DFT results

ThCr2Si2-type SrCo₂Si₂ by r²SCAN => D_calc 5.26 g/cm^3, atomisation energy per atom 4.57 eV/atom, total DOS at the Fermi energy 0.32 per eV per atom
Ba2EuWO6 in Fm-3m by r²SCAN => D_calc 7.51 g/cm^3, energy relative to the most stable decomposition products 9 meV atom⁻¹, atomisation energy per atom 6.13 eV/atom
ErSF in Pnma, No. 62 by GGA-PBE => D_calc 6.22 g/cm^3, energy relative to the most stable decomposition products -4 meV atom⁻¹; vs observed: ErSF (tetragonal PbFCl type, P4/nmm): density = 7.63 g/cm³ (X-ray density)
(C₂H₆SBr)₂(TeBr₆) in P-1, No. 2 by rev-vdW-DF2 => D_calc 2.96 g/cm^3
magnesium aluminum sulfide (MgAl₂S₄) in R-3m, No. 166 by r2SCAN+rVV10 => D_calc 2.39 g/cm^3, energy relative to the most stable decomposition products 38 meV atom⁻¹, atomisation energy per atom 4.46 eV/atom
iron sulfide (Fe₂S₃) in R-3c, No. 167 by r²SCAN => D_calc 4.07 g/cm^3, energy relative to the most stable decomposition products 67 meV atom⁻¹, atomisation energy per atom 4.11 eV/atom; vs observed: Fe2S3 (cubic): density = 4.246 g/cm³
YCo6 in I4/mmm by r²SCAN => D_calc 8.14 g/cm^3, energy relative to the most stable decomposition products 100 meV atom⁻¹, atomisation energy per atom 4.63 eV/atom, total DOS at the Fermi energy 0.71 per eV per atom
bismuth cadmium oxide (Bi₂CdO₆) in P-31m, No. 162 by r2SCAN+rVV10 => D_calc 8.31 g/cm^3, energy relative to the most stable decomposition products 70 meV atom⁻¹, atomisation energy per atom 3.63 eV/atom
RbVO3 in Pbcm by r²SCAN => D_calc 3.56 g/cm^3, energy relative to the most stable decomposition products -20 meV atom⁻¹, atomisation energy per atom 5.33 eV/atom
orthorhombic BiF₃ by r²SCAN => D_calc 7.94 g/cm^3, energy relative to the most stable decomposition products -314 meV atom⁻¹, atomisation energy per atom 3.84 eV/atom; vs observed: BiF3 (phase not stated): density = 8.3 g/cm³, cohesive energy = 3.47 eV per atom (heats of formation)
cesium lanthanum iodide (CsLaI₃) in P6₃/mmc, No. 194 by r2SCAN+rVV10 => D_calc 4.65 g/cm^3, energy relative to the most stable decomposition products 44 meV atom⁻¹, atomisation energy per atom 3.54 eV/atom, total DOS at the Fermi energy 0.37 per eV per atom
As₄TeSeS₃ in P-1, No. 2 by r2SCAN+D4 => D_calc 3.99 g/cm^3
potassium silver bismuth chloride (K₂AgBiCl₆) in Fm-3m, No. 225 by r2SCAN+rVV10 => D_calc 3.36 g/cm^3, energy relative to the most stable decomposition products 81 meV atom⁻¹, atomisation energy per atom 3.07 eV/atom
potassium manganese chloride (K₂MnCl₆) in Fm-3m, No. 225 by r²SCAN => D_calc 2.52 g/cm^3, atomisation energy per atom 3.13 eV/atom; vs observed: density = 2.56 g/cm³ (K2PtCl6 type, powder, X-ray density)
SiH₃Br in Cmc2₁, No. 36 by rev-vdW-DF2 => D_calc 2.14 g/cm^3, energy relative to the most stable decomposition products 4 meV atom⁻¹
CsK2ScV2O8 in P-3m1 by r2SCAN+rVV10 => D_calc 3.66 g/cm^3, atomisation energy per atom 5.66 eV/atom